compound & space group & case & method & result \\
\hline
ScPt$_{2}$Be$_{3}$ & P6/mmm & - & r²SCAN & volume 13.3 Å³ per atom \\
Ag$_{2}$HgCd$_{2}$ & I4/mmm & - & r²SCAN+rVV10, from the Fermi surface & mean free-carrier plasma frequency ω$_{pl}$ 8.11 eV \\
ordered ZnI$_{2.5}$Cl$_{0.5}$ & Pmma & - & r²SCANh & calculated E$_{g}$^dir 2.13 eV; calculated energy gap including spin-orbit interaction 2.03 eV; volumetric mass density 4.20 g cm⁻³; energy above the convex hull of competing phases 15 meV/atom \\
TaCrGe & P$\bar{6}$2m & - & r²SCAN & volumetric mass density 11.11 g cm⁻³; energy above the convex hull of competing phases 12 meV/atom; cohesive energy 5.32 eV atom⁻¹; density of states at the Fermi level 0.59 per eV per atom \\
KCuAl$_{2}$Te$_{4}$ & I$\bar{4}$ & - & r²SCAN+rVV10 & ΔH$_{f}$ -0.50 eV atom⁻¹ \\
SiTe$_{2}$O$_{8}$ & P2$_{1}$ & - & r²SCAN+rVV10 & magnetic moment per atom 0.00 μB/atom \\
Zr2InC MAX phase & P63/mmc & spin-orbit: if heavy & r²SCAN & r2SCAN resistivity of a square wire of width 8 nm at 300 K, including any spin-orbit correction 21.4 uOhm cm \\
NaPb2LaSe4 & Imma & - & r²SCAN & bulk modulus 43 GPa \\